DFT results

aqueous cleavage of the Ti-O bond of Ti(OH)3-OSi(OH)3 (a cluster model of a silicate of Ti) by acid hydrolysis with H3O⁺, reactants plus 3 explicit H2O, etchant conc. 1 M, hydrolysis route; PBE0-D3(BJ)/SMD//B3LYP-D4 (remark: this method missed its lab check; includes the metal's uptake of water; the metal may hold too few waters; forms with a further bridge, which can be much lower, were left out); Gibbs energy change ΔG for forming the prereaction complex from the separated reactants at 25 °C 1.6 kJ/mol; ΔGTS relative to the free reactants for Ti–O bond scission at 25 °C 39.4 kJ/mol; ΔG(separated reactants → product complex) at 25 °C 29.1 kJ/mol
wet-etch step in which aqueous OH⁻ cleaves the Si-Si dimer bond of Si(OH)-Si on the H-capped nine-atom Si(100) cage representing silicon, 1 M etchant, +3 explicit H2O, direct reaction, no adduct formed; PBE0-D3(BJ)/SMD//B3LYP-D4 (remark: this method missed its lab check); Gibbs energy change ΔG for forming the prereaction complex from the separated reactants at 25 °C -21.2 kJ/mol; Gibbs energy at 25 °C of transition state 1 (Si–O formation with Si–Si scission) with respect to the infinitely separated reactants 50.7 kJ/mol; G(intermediate) − G(separated reactants) at 25 °C (bond broken, new group on the center) -27.7 kJ/mol; Gibbs free energy change from the isolated reactants to the second transition state (hydrogen transfer) at 25 °C -15.1 kJ/mol; ΔG(separated reactants → product complex) at 25 °C -75.9 kJ/mol
Al–Sb bond scission in Al(OH)₂(H₂O)-SbH₂, a molecular model of AlSb, via acidic hydrolysis with H₃O⁺ in water, reactants plus 3 explicit H2O, etchant conc. 1 M, hydrolysis route; LC-ωPBE-D3(BJ)/SMD//B3LYP-D4 (remark: this method missed its lab check; includes the metal's uptake of water; the metal may hold too few waters); Gibbs energy change ΔG for forming the prereaction complex from the separated reactants at 25 °C -9.9 kJ/mol; Gibbs energy of the first transition state relative to the separated reactants (Al-Sb breaks, 25 °C) 35.1 kJ/mol; Gibbs energy of the intermediate relative to the separated reactants (with the bond broken and no new group other than water on the metal, 25 °C) 16.5 kJ/mol; ΔG(separated reactants → product complex) at 25 °C -71.1 kJ/mol
joint attack of aqueous HF and H₃O⁺ on cluster-modeled low-k organosilicate (Si(OSiH₃)₃-CH₃) with Si-C bond rupture, reactants plus 3 explicit H2O, preformed etchant complex conc. 1 M, associative mechanism; ωB97M-V/C-PCM//B3LYP-D4 (remark: this method missed its lab check); Gibbs energy change ΔG for forming the prereaction complex from the separated reactants at 25 °C 40.4 kJ/mol; first transition-state free energy with respect to infinitely separated reactants (silicon–fluorine bond formation and hydrogen transfer, 25 °C) 108.3 kJ/mol; Gibbs free energy of the intermediate (adduct) relative to the separated reactants at 25 °C 92.3 kJ/mol; Gibbs energy at 25 °C of the second transition state, where the Si–C bond is cleaved and hydrogen is transferred, referenced to infinitely separated reactants 183.7 kJ/mol; ΔG(separated reactants → product complex) at 25 °C -76.6 kJ/mol
the aqueous cleavage of the Al-O bond of [Al(OH)3-OSi(OH)3]⁻ (a cluster model of a silicate of Al) by HCl, 3 further explicit waters, etchant at 1 mol/L, its parts already together, a path on which the metal first binds the new group; r2SCAN-D4/SMD//B3LYP-D4 (remark: this method missed its lab check; includes the metal's uptake of water; the metal may hold too few waters; forms with a further bridge, which can be much lower, were left out); Gibbs energy change ΔG for forming the prereaction complex from the separated reactants at 25 °C -38.2 kJ/mol; first transition-state free energy with respect to infinitely separated reactants (aluminum–chlorine bond formation and hydrogen transfer, 25 °C) 8.9 kJ/mol; Gibbs energy with respect to the infinitely separated reactants of the intermediate with the bond intact and a new group other than water coordinated to the metal at 25 °C 2.4 kJ/mol; G_rel(TS2) at 25 °C (Al–O bond rupture, isolated reactants = 0) 14.9 kJ/mol; ΔG(separated reactants → product complex) at 25 °C -3.8 kJ/mol
aqueous cleavage of the B-N bond of B(OH)2-NHB(NH2)2 (a cluster model of boron nitride) by acid hydrolysis with H3O⁺, 3 additional explicit water molecules, 1 M etchant, associative mechanism; LC-ωPBE-D3(BJ)/SMD//B3LYP-D4 (remark: this method missed its lab check); Gibbs energy change ΔG for forming the prereaction complex from the separated reactants at 25 °C -6.7 kJ/mol; G(TS1) − G(separated reactants) for B–O formation at 25 °C 39.3 kJ/mol; relative free energy ΔG of the adduct IM1 at 25 °C (separated reactants taken as zero) 10.5 kJ/mol; Gibbs free energy change from the isolated reactants to the second transition state (hydrogen transfer) at 25 °C 14.9 kJ/mol; Gibbs energy ΔG of the 2nd intermediate (addition complex) relative to the infinitely separated reactants at 25 °C 12.6 kJ/mol; ΔG(separated reactants → product complex) at 25 °C -29.7 kJ/mol
In–O bond scission in In(OH)₂(H₂O)-OIn(OH)₂(H₂O), a molecular model of In₂O₃, via acidic hydrolysis with H₃O⁺ in water, reactants plus 3 explicit H2O, etchant conc. 1 M, hydrolysis route; PBE0-D3(BJ)/SMD//B3LYP-D4 (remark: this method missed its lab check; includes the metal's uptake of water; the metal may hold too few waters; forms with a further bridge, which can be much lower, were left out); Gibbs energy change ΔG for forming the prereaction complex from the separated reactants at 25 °C -72.2 kJ/mol; ΔGTS relative to the free reactants for In–O bond scission at 25 °C -27.6 kJ/mol; ΔG(separated reactants → product complex) at 25 °C -51.2 kJ/mol
wet-etch step in which aqueous OH⁻ breaks the Si-O bond of the SiO₂ cluster model Si(OH)₃-OSiF₃, 3 additional explicit water molecules, 1 M etchant, associative mechanism; r2SCAN-D4/SMD//B3LYP-D4 (remark: this method missed its lab check); Gibbs energy change ΔG for forming the prereaction complex from the separated reactants at 25 °C -31.1 kJ/mol; Gibbs free energy of the first transition state (Si-O bond formation and 2 H transfers) relative to the separated reactants at 25 °C 19.8 kJ/mol; Gibbs free energy of the intermediate (adduct) relative to the separated reactants at 25 °C -19.4 kJ/mol; G_rel(TS2) at 25 °C (Si–O bond rupture, isolated reactants = 0) -8.1 kJ/mol; ΔG(separated reactants → product complex) at 25 °C -49.2 kJ/mol
the aqueous cleavage of the Si-O bond of Si(OSiH3)(OH)2-OSiH3 (a cluster model of SiO2) by HF2⁻, 3 further explicit waters, etchant at 1 mol/L, associative path; DLPNO-CCSD(T)/CBS//B3LYP-D4 plus ωB97M-V/SMD solvation (remark: this method missed its lab check); Gibbs energy change ΔG for forming the prereaction complex from the separated reactants at 25 °C 17.5 kJ/mol; first transition-state free energy with respect to infinitely separated reactants (silicon–fluorine bond formation and hydrogen transfer, 25 °C) 58.6 kJ/mol; relative free energy ΔG of the adduct IM1 at 25 °C (separated reactants taken as zero) 35.5 kJ/mol; Gibbs energy ΔG of the 2nd intermediate (addition complex) relative to the infinitely separated reactants at 25 °C 42.3 kJ/mol; relative Gibbs energy of TS3 (Si-O scission, 25 °C, separated reactants = 0) 45.5 kJ/mol; ΔG(separated reactants → product complex) at 25 °C 21.5 kJ/mol
Ge–H bond rupture by F⁻(aq) in the Ge model cluster GeH(GeH₃)₂–H, 1 M etchant, +2 explicit H2O, direct reaction, no adduct formed; r2SCAN-D4/SMD//B3LYP-D4 (remark: this method missed its lab check); Gibbs energy change ΔG for forming the prereaction complex from the separated reactants at 25 °C 28.8 kJ/mol; activation free energy ΔG‡ for Ge–H scission with Ge–F bond formation and H transfer at 25 °C (referenced to infinitely separated reactants) 147.8 kJ/mol; ΔG(separated reactants → product complex) at 25 °C 39.1 kJ/mol
aqueous cleavage of the Si-C bond of Si(OH)3-CH2SiH3 (a cluster model of SiC or SiCO) by F⁻ with NH4⁺, reactants plus 3 explicit H2O, preformed etchant complex conc. 1 M, associative mechanism; PBE0-D3(BJ)/SMD//B3LYP-D4 (remark: this method missed its lab check); Gibbs energy change ΔG for forming the prereaction complex from the separated reactants at 25 °C 10.4 kJ/mol; G(TS1) − G(separated reactants) for Si–F formation at 25 °C 53.4 kJ/mol; Gibbs free energy of the intermediate (adduct) relative to the separated reactants at 25 °C 39.1 kJ/mol; Gibbs energy at 25 °C of the second transition state, where the Si–C bond is cleaved and hydrogen is transferred, referenced to infinitely separated reactants 134.4 kJ/mol; ΔG(separated reactants → product complex) at 25 °C -57.8 kJ/mol
aqueous-phase oxidation of InCl₂(H₂O)-AsH₂ (a model cluster for InAs) with Br₂ at the In-As bond, single-step oxidation in 1 M etchant, 3 extra water molecules treated explicitly; ωB97M-V/C-PCM//B3LYP-D4 (remark: this method missed its lab check; includes the metal's uptake of water; the metal may hold too few waters); Gibbs energy change ΔG for forming the prereaction complex from the separated reactants at 25 °C 17.4 kJ/mol; ΔG(separated reactants → product complex) at 25 °C -184.9 kJ/mol
aqueous cleavage of the Si-O bond of SiF-O at a corner of the cage Si4O6, whose other corners bear H (a cluster model of SiO2) by acid hydrolysis with H3O⁺, 3 additional explicit water molecules, 1 M etchant, associative mechanism; LC-ωPBE-D3(BJ)/SMD//B3LYP-D4 (remark: this method missed its lab check; probably too high, as the hydronium must stay beside the bond); Gibbs energy change ΔG for forming the prereaction complex from the separated reactants at 25 °C 38.2 kJ/mol; first transition-state free energy with respect to infinitely separated reactants (silicon–oxygen bond formation and hydrogen transfer, 25 °C) 61.3 kJ/mol; relative free energy ΔG of the adduct IM1 at 25 °C (separated reactants taken as zero) 51.2 kJ/mol; Gibbs free energy of TS2 (Si–O bond formation with H transfer) relative to the separated reactants at 25 °C 64.3 kJ/mol; Gibbs energy ΔG of the 2nd intermediate (addition complex) relative to the infinitely separated reactants at 25 °C 47.2 kJ/mol; ΔG‡ for H transfer via TS3 measured from the separated reactants at 25 °C 48.7 kJ/mol
aqueous cleavage of the B-O bond of [B(OH)3-OH]⁻ by H2O2 (keeping its O-O bond), 3 extra explicit H2O, [etchant] = 1 M, dissociative mechanism; r2SCAN-D4/SMD//B3LYP-D4 (remark: this method missed its lab check); Gibbs energy change ΔG for forming the prereaction complex from the separated reactants at 25 °C -6.8 kJ/mol; Gibbs energy of the first transition state relative to the separated reactants (B-O breaks and H transfer, 25 °C) 31.4 kJ/mol; ΔG of INT relative to isolated reactants at 25 °C (bond broken, vacated site empty) -8.6 kJ/mol; free energy of the second transition state (formation of the B–O bond) relative to the isolated reactants at 25 °C 17.5 kJ/mol; ΔG(separated reactants → product complex) at 25 °C -14.3 kJ/mol
the aqueous cleavage of the Si-O bond of Si(OSiH3)2F-OSiH3 (a cluster model of SiO2) by HF with H3PO4, 3 further explicit waters, etchant at 1 mol/L, its parts already together, associative path; ωB97M-V/C-PCM//B3LYP-D4 (remark: this method missed its lab check); Gibbs energy change ΔG for forming the prereaction complex from the separated reactants at 25 °C 40.6 kJ/mol; first transition-state free energy with respect to infinitely separated reactants (silicon–fluorine bond formation and hydrogen transfer, 25 °C) 71.3 kJ/mol; relative free energy ΔG of the adduct IM1 at 25 °C (separated reactants taken as zero) 56.1 kJ/mol; Gibbs energy ΔG of the 2nd intermediate (addition complex) relative to the infinitely separated reactants at 25 °C 59.3 kJ/mol; relative Gibbs energy of TS3 (Si-O scission, 25 °C, separated reactants = 0) 61.9 kJ/mol; ΔG(separated reactants → product complex) at 25 °C 41.2 kJ/mol
Si-C bond breaking by aqueous F⁻ etchant on SiC or SiCO (both represented by the Si(OH)₃-CH(SiH₃)₂ cluster), 3 additional explicit water molecules, 1 M etchant, associative mechanism; r2SCAN-D4/SMD//B3LYP-D4 (remark: this method missed its lab check); Gibbs energy change ΔG for forming the prereaction complex from the separated reactants at 25 °C 1.7 kJ/mol; G(TS1) − G(separated reactants) for Si–F formation at 25 °C 40.9 kJ/mol; Gibbs free energy of the intermediate (adduct) relative to the separated reactants at 25 °C 29.3 kJ/mol; Gibbs energy at 25 °C of the second transition state, where the Si–C bond is cleaved and hydrogen is transferred, referenced to infinitely separated reactants 96.7 kJ/mol; ΔG(separated reactants → product complex) at 25 °C -59.8 kJ/mol
the aqueous cleavage of the Si-O bond of SiF3-OSiH3 (a cluster model of SiO2) by water (helped by H2PO4⁻), 3 further explicit waters, etchant at 1 mol/L, associative path; ωB97M-V/C-PCM//B3LYP-D4 (remark: this method missed its lab check); Gibbs energy change ΔG for forming the prereaction complex from the separated reactants at 25 °C 24.8 kJ/mol; G(TS1) − G(separated reactants) for Si–O formation at 25 °C 34.9 kJ/mol; relative free energy ΔG of the adduct IM1 at 25 °C (separated reactants taken as zero) 5.5 kJ/mol; Gibbs energy ΔG of the 2nd intermediate (addition complex) relative to the infinitely separated reactants at 25 °C -19.5 kJ/mol; Gibbs free energy of the third intermediate (adduct) relative to the separated reactants at 25 °C 11.8 kJ/mol; G_rel of the 4th TS (Si–O bond-breaking step, 25 °C, separated reactants as reference) 29.2 kJ/mol
aqueous cleavage of the Si-H bond of SiH(SiH3)2-H (a cluster model of silicon) by acid hydrolysis with H3O⁺, 1 M etchant, +3 explicit H2O, direct reaction, no adduct formed; LC-ωPBE-D3(BJ)/SMD//B3LYP-D4 (remark: this method missed its lab check; probably too high, as the hydronium must stay beside the bond); Gibbs energy change ΔG for forming the prereaction complex from the separated reactants at 25 °C 32.3 kJ/mol; Gibbs free energy of activation for Si–O bond formation, Si–H bond cleavage and 2 H transfers at 25 °C relative to the separated reactants 139.4 kJ/mol; ΔG(separated reactants → product complex) at 25 °C 4.3 kJ/mol
the aqueous cleavage of the Si-N bond of Si(OSiH3)2(OH)-NHSiH3 (a cluster model of silicon oxynitride) by F⁻, 3 further explicit waters, etchant at 1 mol/L, associative path; ωB97M-V/C-PCM//B3LYP-D4 (remark: this method missed its lab check); Gibbs energy change ΔG for forming the prereaction complex from the separated reactants at 25 °C 22.1 kJ/mol; G(TS1) − G(separated reactants) for Si–F formation at 25 °C 36.1 kJ/mol; relative free energy ΔG of the adduct IM1 at 25 °C (separated reactants taken as zero) 18.5 kJ/mol; Gibbs free energy change from the isolated reactants to the second transition state (hydrogen transfer) at 25 °C 61.3 kJ/mol; Gibbs energy ΔG of the 2nd intermediate (addition complex) relative to the infinitely separated reactants at 25 °C 52.7 kJ/mol; ΔG‡ for H transfer via TS3 measured from the separated reactants at 25 °C 55.4 kJ/mol
wet-etch step in which aqueous HF₂⁻ breaks the Zr-O bond of the ZrO₂ cluster model Zr(OH)₃-OZr(OH)₃, pathway with the entering group first bound to the metal, at 1 M etchant with 3 more explicit waters; ωB97M-V/C-PCM//B3LYP-D4 (remark: this method missed its lab check; includes the metal's uptake of water; the metal may hold too few waters; forms with a further bridge, which can be much lower, were left out); Gibbs energy change ΔG for forming the prereaction complex from the separated reactants at 25 °C -43.4 kJ/mol; G(TS1) − G(separated reactants) for Zr–F formation at 25 °C -41.5 kJ/mol; relative Gibbs energy of intermediate 1 (bond intact, new group other than H2O on the metal center, 25 °C, separated reactants = 0) -131.4 kJ/mol; free energy of the second transition state (formation of the Zr–F bond) relative to the isolated reactants at 25 °C -89.4 kJ/mol; Gibbs free energy of the second intermediate (bond intact, new non-water ligand on the metal) relative to the separated reactants at 25 °C -170.7 kJ/mol; free energy of the third transition state (2 hydrogen transfers) relative to the isolated reactants at 25 °C -120.8 kJ/mol
aqueous oxidation of the Si-H bond of Si(AsH2)(SiH3)(OH)-H (a cluster model of silicon with arsenic) by H2O2, stepwise oxidation mechanism, 3 additional explicit waters, etchant concentration 1 mol/L; PBE0-D3(BJ)/SMD//B3LYP-D4 (remark: this method missed its lab check); Gibbs energy change ΔG for forming the prereaction complex from the separated reactants at 25 °C 14.6 kJ/mol; Gibbs free energy of the intermediate (adduct) relative to the separated reactants at 25 °C 66.6 kJ/mol; Gibbs free energy change from the separate reactants to transition state 2 (O–H bond formation, Si–H and O–O bond rupture, H transfer) at 25 °C 105.5 kJ/mol; ΔG(separated reactants → product complex) at 25 °C -421.5 kJ/mol
the aqueous oxidation of the Si-Si bond of Si(GeH3)2(OH)-SiH3 (a cluster model of SiGe) by HO2⁻, 3 further explicit waters, etchant at 1 mol/L, multistep oxidation; LC-ωPBE-D3(BJ)/SMD//B3LYP-D4 (remark: this method missed its lab check); Gibbs energy change ΔG for forming the prereaction complex from the separated reactants at 25 °C -16.2 kJ/mol; G(TS1) − G(separated reactants) for Si–O formation at 25 °C 26.8 kJ/mol; Gibbs free energy of the intermediate (adduct) relative to the separated reactants at 25 °C 14.6 kJ/mol; G_rel of TS2 (Si–O formation, Si–Si and O–O scission, 2 × H transfer, 25 °C, zero at isolated reactants) 56.5 kJ/mol; ΔG(separated reactants → product complex) at 25 °C -523.6 kJ/mol
Zr-O bond breaking by F⁻(aq) in ZrO₂ modeled as a Zr(OH)₂F-OZr(OH)₃ cluster, pathway with the entering group first bound to the metal, at 1 M etchant with 3 more explicit waters; r2SCAN-D4/SMD//B3LYP-D4 (remark: this method missed its lab check; includes the metal's uptake of water; the metal may hold too few waters; forms with a further bridge, which can be much lower, were left out); Gibbs energy change ΔG for forming the prereaction complex from the separated reactants at 25 °C -43.2 kJ/mol; first transition-state free energy with respect to infinitely separated reactants (zirconium–fluorine bond formation and hydrogen transfer, 25 °C) -24.1 kJ/mol; Gibbs energy with respect to the infinitely separated reactants of the intermediate with the bond intact and a new group other than water coordinated to the metal at 25 °C -110.7 kJ/mol; G_rel(TS2) at 25 °C (Zr–O bond rupture, isolated reactants = 0) -57.9 kJ/mol; ΔG(separated reactants → product complex) at 25 °C -68.6 kJ/mol
aqueous-phase reaction of H2O with Ge(GeH₃)₃-GeH₃ (Ge cluster model) that breaks the Ge-Ge bond, +3 explicit H2O, pure H2O, direct, no adduct; LC-ωPBE-D3(BJ)/SMD//B3LYP-D4 (remark: this method missed its lab check); Gibbs energy change ΔG for forming the prereaction complex from the separated reactants at 25 °C 18.2 kJ/mol; Gibbs energy of the first intermediate relative to the separated reactants (with the bond broken and a new group on the center, 25 °C) 179.3 kJ/mol; second-intermediate free energy referenced to the free reactants (bond broken, entering group bonded to the centre, 25 °C) 174.9 kJ/mol; ΔG(separated reactants → product complex) at 25 °C 48.2 kJ/mol
OH⁻-mediated Al–N bond breaking in aqueous [Al(OH)₃–NH₂]⁻ (cluster model for AlN under alkaline conditions), reactants plus 3 explicit H2O, etchant conc. 1 M, hydrolysis route; PBE0-D3(BJ)/SMD//B3LYP-D4 (remark: this method missed its lab check; continuum solvation is poor at so high a charge; includes the metal's uptake of water; the metal may hold too few waters); Gibbs energy change ΔG for forming the prereaction complex from the separated reactants at 25 °C -6.1 kJ/mol; ΔGTS relative to the free reactants for Al–N bond scission at 25 °C 1.6 kJ/mol; ΔG(separated reactants → product complex) at 25 °C -27.5 kJ/mol
reaction in water of the HF₂⁻ anion with the silicon nitride model compound Si(NH₂)(OH)₂-NHSiH₃ to break the Si–N bond, 3 additional explicit water molecules, 1 M etchant, associative mechanism; ωB97M-V/SMD//B3LYP-D4 (remark: this method missed its lab check); Gibbs energy change ΔG for forming the prereaction complex from the separated reactants at 25 °C 8.7 kJ/mol; G(TS1) − G(separated reactants) for Si–F formation at 25 °C 26.0 kJ/mol; relative free energy ΔG of the adduct IM1 at 25 °C (separated reactants taken as zero) -33.1 kJ/mol; Gibbs energy ΔG of the 2nd intermediate (addition complex) relative to the infinitely separated reactants at 25 °C 28.5 kJ/mol; Gibbs free energy of the third intermediate (adduct) relative to the separated reactants at 25 °C 8.2 kJ/mol; G_rel of the 4th TS (Si–N bond-breaking step, 25 °C, separated reactants as reference) 15.3 kJ/mol
wet-etch step in which aqueous OH⁻ breaks the Ge-Sn bond of the GeSn cluster model Ge(OH)₃-SnH₃, 3 additional explicit water molecules, 1 M etchant, associative mechanism; PBE0-D3(BJ)/SMD//B3LYP-D4 (remark: this method missed its lab check); Gibbs energy change ΔG for forming the prereaction complex from the separated reactants at 25 °C 6.6 kJ/mol; G(TS1) − G(separated reactants) for Ge–O formation at 25 °C 35.2 kJ/mol; relative free energy ΔG of the adduct IM1 at 25 °C (separated reactants taken as zero) 23.2 kJ/mol; G_rel(TS2) at 25 °C (Ge–Sn bond rupture, isolated reactants = 0) 48.2 kJ/mol; second-intermediate free energy referenced to the free reactants (bond broken, entering group bonded to the centre, 25 °C) 28.5 kJ/mol; ΔG‡ for H transfer via TS3 measured from the separated reactants at 25 °C 70.9 kJ/mol
the aqueous cleavage of the Ge-H bond of Ge(SiH3)2F-H (a cluster model of SiGe) by HF, 3 further explicit waters, etchant at 1 mol/L, associative path; ωB97M-V/C-PCM//B3LYP-D4 (remark: this method missed its lab check); Gibbs energy change ΔG for forming the prereaction complex from the separated reactants at 25 °C 25.6 kJ/mol; Gibbs free energy of the intermediate (adduct) relative to the separated reactants at 25 °C 52.6 kJ/mol; G(TS2) − G(separated reactants) for the Ge–H bond-breaking and H-transfer step at 25 °C 129.7 kJ/mol; ΔG(separated reactants → product complex) at 25 °C -3.8 kJ/mol
aqueous cleavage of the Ge-S bond of Ge(OH)3-SGeH3 (a cluster model of sulfur-passivated germanium) by acid hydrolysis with H3O⁺, 3 additional explicit water molecules, 1 M etchant, associative mechanism; ωB97M-V/SMD//B3LYP-D4 (remark: this method missed its lab check; probably too high, as the hydronium must stay beside the bond); Gibbs energy change ΔG for forming the prereaction complex from the separated reactants at 25 °C 26.9 kJ/mol; Gibbs free energy of the first transition state (Ge-O bond formation and 2 H transfers) relative to the separated reactants at 25 °C 104.0 kJ/mol; Gibbs free energy of the intermediate (adduct) relative to the separated reactants at 25 °C 84.3 kJ/mol; ΔG‡ of the second TS (Ge–S scission with H transfer, 25 °C) measured from the separated reactants 88.7 kJ/mol; ΔG(separated reactants → product complex) at 25 °C 56.0 kJ/mol
hydrolytic scission of the Si–N linkage of Si(OSiH₃)₂(OH)-NHSiH₃, a molecular model of silicon oxynitride, facilitated by H₃PO₄ in aqueous medium, 3 additional explicit water molecules, 1 M etchant, associative mechanism; ωB97M-V/SMD//B3LYP-D4 (remark: this method missed its lab check); Gibbs energy change ΔG for forming the prereaction complex from the separated reactants at 25 °C 40.7 kJ/mol; G(TS1) − G(separated reactants) for Si–O formation at 25 °C 58.1 kJ/mol; relative free energy ΔG of the adduct IM1 at 25 °C (separated reactants taken as zero) 38.3 kJ/mol; Gibbs energy ΔG of the 2nd intermediate (addition complex) relative to the infinitely separated reactants at 25 °C 35.4 kJ/mol; ΔG(separated reactants → product complex) at 25 °C -25.0 kJ/mol
H₃O⁺-assisted cleavage of the Si–O bond by HF in water for the Si(OSiH₃)₂F-OSiH₃ cluster model of SiO₂, reactants plus 3 explicit H2O, preformed etchant complex conc. 1 M, associative mechanism; r2SCAN-D4/SMD//B3LYP-D4 (remark: this method missed its lab check); Gibbs energy change ΔG for forming the prereaction complex from the separated reactants at 25 °C 33.5 kJ/mol; first transition-state free energy with respect to infinitely separated reactants (silicon–fluorine bond formation and hydrogen transfer, 25 °C) 65.7 kJ/mol; relative free energy ΔG of the adduct IM1 at 25 °C (separated reactants taken as zero) 53.9 kJ/mol; Gibbs free energy change from the isolated reactants to the second transition state (hydrogen transfer) at 25 °C 52.0 kJ/mol; Gibbs energy ΔG of the 2nd intermediate (addition complex) relative to the infinitely separated reactants at 25 °C 54.3 kJ/mol; ΔG(separated reactants → product complex) at 25 °C 31.3 kJ/mol
wet-etch step in which aqueous OH⁻ breaks the Ge-Si bond of the SiGe cluster model Ge(SiH₃)₃-SiH₃, 1 M etchant, +3 explicit H2O, direct reaction, no adduct formed; LC-ωPBE-D3(BJ)/SMD//B3LYP-D4 (remark: this method missed its lab check); Gibbs energy change ΔG for forming the prereaction complex from the separated reactants at 25 °C 33.5 kJ/mol; G(intermediate) − G(separated reactants) at 25 °C (bond broken, new group on the center) 139.4 kJ/mol; Gibbs free energy change from the isolated reactants to the second transition state (hydrogen transfer) at 25 °C 145.6 kJ/mol; ΔG(separated reactants → product complex) at 25 °C 48.6 kJ/mol